At the r2SCAN+rVV10 level, Rb6ZnBr8 in R-3 shows an energy separation ΔE to the next valence band of 0.00 eV.

At the r2SCAN+rVV10 level, CsPa2Br8 in P-1 shows a mean Bader charge on cesium atoms of 0.88 e, a mean Bader charge on protactinium atoms of 2.12 e and a mean Bader charge on bromine atoms of -0.64 e.

According to r2SCAN+SOC, TlIBr in I4/mmm has a valence-band spin splitting of 0.00 meV, a spin-splitting coefficient αVB of 0.00 eV Å, a conduction band spin-splitting energy of 0.00 meV and a k-linear conduction-band spin-splitting coefficient of 0.00 eV Å.

According to DFT (r2SCAN), CaIrIn3Ga in Pmma has a mean imaginary part of the interband dielectric function from 800 to 2500 nm of 24.

At the r2SCAN+rVV10 level, C8H16N2O8S2 in P2_1/c shows a N 2p PDOS per atom integrated over occupied states of 3.2, a mean energy of the filled nitrogen 2p states measured from the valence band edge of -6.27 eV, a S 3p PDOS per atom integrated over occupied states of 1.3 and a mean energy of the filled sulfur 3p states measured from the valence band edge of -6.14 eV.

According to DFT (r2SCAN), La2Pt4SnGe3 in P-4m2 has a DOS(EF) of 0.60 per eV per atom.

According to r2SCAN+rVV10, La5InSe8 in I-4 has an average volume per atom of 27 Å^3/atom.

According to r2SCAN+rVV10, Ra2SrN2 in P-3m1 has an EFG tensor eigenvalue Vzz for Ra of 19.6 ×10²¹ V/m², an EFG asymmetry parameter η at the Ra site of 0.00, an EFG tensor eigenvalue Vzz for Sr of 0.07 ×10²¹ V/m², an EFG asymmetry parameter η at the Sr site of 0.00, a Sr NQCC (absolute value) of 0.550 MHz and a highest-frequency Sr NQR line of 0.092 MHz.

According to DFT (r2SCAN), SmCuSb2 in P4/nmm has a plasma frequency ωp of 5.02 eV, a √⟨v_F²⟩ of 8.70 ×10⁵ m/s, a resistivity–mean free path product (ρλ) of 20.1 ×10⁻¹⁶ Ω m², a plasma frequency along the direction where it is lowest of 1.96 eV, a maximum plasma frequency of 5.99 eV and an electrical resistivity times electron mean free path (ρ·λ) for transport along the best axis of 14.7 ×10⁻¹⁶ Ω m².

According to r2SCAN+rVV10, C10H24Cl3CuN in P-1 has a net magnetization of 0.0 μB/atom.

According to DFT (r2SCAN), Y2Rh5Ga2Bi in P4/mbm has a mean Bader charge on yttrium atoms of 1.75 e, a mean Bader charge on rhodium atoms of -0.82 e, a mean Bader charge on gallium atoms of 0.22 e and a mean Bader charge on bismuth atoms of 0.17 e.

According to DFT (r2SCAN), RuRh2Ge4 in C2/m has an elastic stiffness C44 of 65.4 GPa, an elastic stiffness C55 of 74.5 GPa, an elastic stiffness C66 of 74.7 GPa, an elastic stiffness C15 of -30.9 GPa, an elastic stiffness C25 of -20.9 GPa and an elastic stiffness C35 of 31.3 GPa.

According to DFT (r2SCAN), Sc6C2NS2 in C2/m has a CIELAB lightness L* of 66, a CIELAB red-green coordinate a* of -5, a b* value of 4 and a chroma in the CIE L*a*b* colour space of 6.

According to DFT (r2SCAN), Ag6In in R-3 has an average volume of silver atoms by Bader partitioning of 17.9 Å3 and an average volume of indium atoms by Bader partitioning of 19.0 Å3.

According to r2SCAN+rVV10 shifted to the HSE06 gap, Cs2TlAsBr6 in Fm-3m has a coefficient of direct absorption for 589 nm light of 9.2 per μm and an ideal PCE at 0.5 μm absorber thickness (direct transitions only) of 31.5 %.

According to r2SCAN+rVV10, Ba2Bi3 in Immm has a ΔEf of -1.0 eV per atom.

At the DFT (r2SCAN) level, FeZr2S4 in Cm shows a calculated band gap of 0.4 eV.

At the r2SCAN+U level, AcScNpO6 in P-31c shows an absolute value of the spin moment μS at the Np site (SOC included) of 0.97 μB and a total spin magnetic moment with spin-orbit coupling of 0.94 μB per formula unit.

According to r2SCAN+rVV10, CuAsO4 in C2/m has an energy above the convex hull of 95 meV/atom, an energy of cohesion of 4.08 eV per atom and a D_calc of 5.36 g/cm³.

According to DFT (r2SCAN), ScZr2Ga2 in P4/mbm has a Ga–Ga nearest-neighbor distance of 2.53 Å, a first-neighbor distance r(Zr–Ga) of 2.81 Å and a first-neighbor distance r(Sc–Ga) of 2.87 Å.

According to r2SCAN+rVV10 shifted to the HSE06 gap, β-GeBr4 has a refractive index (589 nm, 5° from c) of 1.92, a refractive index at 589 nm for light polarized almost perpendicular to the bc plane of 1.92 and a refractive index along the b axis at 589 nm of 1.93.

At the r2SCAN+rVV10 level, BaDy2Se4 in Pnma shows an electron effective mass of 0.47 m_e.

At the DFT (r2SCAN) level, Zr6In5Ga in Immm shows a Zr 4d PDOS per atom integrated over occupied states of 3.1, an occupied Zr 4d band centre relative to EF of -1.60 eV, an In 5s PDOS per atom integrated over occupied states of 1.1, an occupied In 5s band centre relative to EF of -6.18 eV, an In 5p PDOS per atom integrated over occupied states of 2.3 and an occupied In 5p band centre relative to EF of -2.80 eV.

At the r2SCAN+rVV10 level, La6Sb3TeSe2 in C2/m shows an elastic stiffness C46 of -10.6 GPa.